DFT results

beta-silicon nitride [P6₃/m, #176], P_Si defect, net spin 0 μB at charge -1 and 1 μB at charge -2
functional: HISS
remark: it has rearranged away from the named sites; one charge is never the lowest (negative U)
mass-weighted lattice relaxation ΔQ between the -1 and -2 charge states: 3.00 amu^½ Å
maximum atomic displacement between charge states -1 and -2: 0.44 Å

reaction Cu(CH3CH(CH2)CH3)* + H* → Cu* + CH3CH(CH3)CH3* on Al-terminated θ-CuAl2(001)
functional: harmonic transition-state theory on optB88-vdW//rev-vdW-DF2
remark: the same calculation in rev-vdW-DF2 missed its lab check on barriers; the surface itself rearranges
lg(k_rev/s⁻¹) at 300 °C, site-normalised, unit coverages: 2.6